{"formula": "ZrTa2SnSe8", "sg": "P2/m", "case": "+2% uniaxial strain along [010], other dimensions held", "xc": "rev-vdW-DF2", "calculated electronic band gap [eV]": 0.00}